DFT results

compound	symmetry	theory	remark	result
BaMg$_2$In$_2$	#139	GGA-PBEsol	-	lowest q = 0 optical phonon frequency ν$_{opt}$ (minus sign if imaginary) 65.78 cm^-1
Li$_2$BaSnO$_4$	#121	MACE-MPA-0 (machine-learned potential)	without LO-TO splitting	highest phonon wavenumber at q = 0 (without LO–TO splitting) 595 cm^-1